Sc3GaO (Pmmm) | PBEsol | wavenumber of the lowest-lying optical phonon at the Brillouin zone centre (negative if imaginary): 107.1 1/cm
rhombohedral FeSc2BaO6 (R-3, No. 148) | CHGNet 0.3.0 (machine-learned potential) | wavenumber of the lowest-lying optical phonon at the Brillouin zone centre (negative if imaginary): -41.94 1/cm
BaCdAsF (P4/nmm) | r2SCAN | wavenumber of the lowest-lying optical phonon at the Brillouin zone centre (negative if imaginary): 56.63 1/cm
cubic AgNi4La (F-43m, No. 216) | PET-OMat-S (machine-learned potential) | wavenumber of the lowest-lying optical phonon at the Brillouin zone centre (negative if imaginary): 98.96 1/cm
tetragonal CaRb2Cl2Br2 (I4/mmm, No. 139) | PBEsol | wavenumber of the lowest-lying optical phonon at the Brillouin zone centre (negative if imaginary): 33.81 1/cm
tetragonal Mo2V2TaSi10 (I4/mmm, No. 139) | MACE-MPA-0 (machine-learned potential) | wavenumber of the lowest-lying optical phonon at the Brillouin zone centre (negative if imaginary): 67.15 1/cm
orthorhombic Al6AsS4 (Cmcm, No. 63) | PBEsol | wavenumber of the lowest-lying optical phonon at the Brillouin zone centre (negative if imaginary): -42.95 1/cm
orthorhombic Zr3GeN (Cmcm, No. 63) | PBEsol | wavenumber of the lowest-lying optical phonon at the Brillouin zone centre (negative if imaginary): 121.8 1/cm
XeF4 (I4/m) | rVV10 | wavenumber of the lowest-lying optical phonon at the Brillouin zone centre (negative if imaginary): 132.9 1/cm
tetragonal PtTiSr2O6 (I4/m, No. 87) | SevenNet-l3i5+D3(BJ) (machine-learned potential) | wavenumber of the lowest-lying optical phonon at the Brillouin zone centre (negative if imaginary): -52.20 1/cm
monoclinic C8H6N2S6 (P21/c, No. 14) | r²SCAN+D3(BJ) | wavenumber of the lowest-lying optical phonon at the Brillouin zone centre (negative if imaginary): 22.40 1/cm
rhombohedral TaRb3SeTe3 (R3m, No. 160) | PBEsol | wavenumber of the lowest-lying optical phonon at the Brillouin zone centre (negative if imaginary): 36.01 1/cm | average ε∞: 4.866 | direction-averaged n(0): 2.206
orthorhombic Cu3Ni2 (Immm, No. 71) | PBEsol | wavenumber of the lowest-lying optical phonon at the Brillouin zone centre (negative if imaginary): 111.2 1/cm
tetragonal Os2PO5 (I41/amd, No. 141) | CHGNet 0.3.0 (machine-learned potential) | wavenumber of the lowest-lying optical phonon at the Brillouin zone centre (negative if imaginary): -142.3 1/cm
monoclinic SnTa2TiS8 (P2/m, No. 10) | rVV10 | wavenumber of the lowest-lying optical phonon at the Brillouin zone centre (negative if imaginary): 23.06 1/cm
monoclinic SbO2IF8 (P21/c, No. 14), P = 4 GPa | r²SCAN+D3(BJ) | wavenumber of the lowest-lying optical phonon at the Brillouin zone centre (negative if imaginary): 59.06 1/cm
monoclinic C22H18N2O2S4 (P21/c, No. 14) | HSE06+D3(BJ) | wavenumber of the lowest-lying optical phonon at the Brillouin zone centre (negative if imaginary): 23.99 1/cm
rhombohedral ZrHf5Se3 (R3, No. 146) | PBEsol | wavenumber of the lowest-lying optical phonon at the Brillouin zone centre (negative if imaginary): 95.77 1/cm
rhombohedral ZnCd4SeTe4 (R3m, No. 160) | SevenNet-l3i5 (machine-learned potential) | wavenumber of the lowest-lying optical phonon at the Brillouin zone centre (negative if imaginary): 21.02 1/cm
rhombohedral SnSi4C5 (R3m, No. 160) | PET-OMat-S (machine-learned potential) | wavenumber of the lowest-lying optical phonon at the Brillouin zone centre (negative if imaginary): 106.6 1/cm
trigonal Pd2Pt7 (P-31m, No. 162) | EAM (force field) | wavenumber of the lowest-lying optical phonon at the Brillouin zone centre (negative if imaginary): 64.51 1/cm
trigonal Sn2AgAuNi (P3m1, No. 156) | PBEsol | wavenumber of the lowest-lying optical phonon at the Brillouin zone centre (negative if imaginary): 63.21 1/cm
tetragonal Cu3Ti5 (P4/mmm, No. 123) | r2SCAN | wavenumber of the lowest-lying optical phonon at the Brillouin zone centre (negative if imaginary): 84.21 1/cm
Na2InBiBr6 (R3) | MACE-MPA-0 (machine-learned potential) | wavenumber of the lowest-lying optical phonon at the Brillouin zone centre (negative if imaginary): 37.65 1/cm
monoclinic C6N6O3 (P21/c, No. 14) | r²SCAN+D3(BJ) | wavenumber of the lowest-lying optical phonon at the Brillouin zone centre (negative if imaginary): 17.54 1/cm
orthorhombic C4H6N2Te2Ge (Pmmn, No. 59) | r²SCAN+D3(BJ) | wavenumber of the lowest-lying optical phonon at the Brillouin zone centre (negative if imaginary): 11.36 1/cm
monoclinic Ge6S5 (C2/m, No. 12) | PET-OMat-S (machine-learned potential) | wavenumber of the lowest-lying optical phonon at the Brillouin zone centre (negative if imaginary): -113.8 1/cm
tetragonal Re2LaB2 (I4/mmm, No. 139) | PET-OMat-S (machine-learned potential) | wavenumber of the lowest-lying optical phonon at the Brillouin zone centre (negative if imaginary): 66.28 1/cm
Hg2SnSiAs4 (I-42m) | PET-MAD-S 1.6 (machine-learned potential) | wavenumber of the lowest-lying optical phonon at the Brillouin zone centre (negative if imaginary): 39.49 1/cm
Pt5Zn3 (Pbam) | PBEsol | wavenumber of the lowest-lying optical phonon at the Brillouin zone centre (negative if imaginary): 40.18 1/cm
rhombohedral Zr4HfCN4 (R3m, No. 160) | MACE-MPA-0 (machine-learned potential) | wavenumber of the lowest-lying optical phonon at the Brillouin zone centre (negative if imaginary): 80.08 1/cm
NbNi7 (Fm-3m) | SevenNet-0 (machine-learned potential) | wavenumber of the lowest-lying optical phonon at the Brillouin zone centre (negative if imaginary): 95.98 1/cm